Computed values

LaFeAs2 (No. 51) by r2SCAN → maximum spin moment within an atomic sphere 2.96 Bohr magnetons
CsNaVTe3 (No. 63) by r2SCAN+rVV10 → maximum spin moment within an atomic sphere 1.38 Bohr magnetons
TlCo2O4 (No. 10) by r2SCAN+U → maximum spin moment within an atomic sphere 1.01 Bohr magnetons
Ti2MnPdSb2 (R3m) by r2SCAN → maximum spin moment within an atomic sphere 2.56 Bohr magnetons
EuGaSn (No. 194) by r2SCAN → maximum spin moment within an atomic sphere 6.92 Bohr magnetons, min E(other magnetic orders) − min E(altermagnetic orders) -4.0 meV per magnetic atom
CoMnO4 (No. 15) by r2SCAN+U → maximum spin moment within an atomic sphere 2.64 Bohr magnetons, min E(other magnetic orders) − min E(altermagnetic orders) -4.4 meV per magnetic atom
MnRhSe4 (No. 10) by r2SCAN+rVV10 → maximum spin moment within an atomic sphere 3.25 Bohr magnetons
Ti2PtZn (No. 139) by r2SCAN → maximum spin moment within an atomic sphere 0.67 Bohr magnetons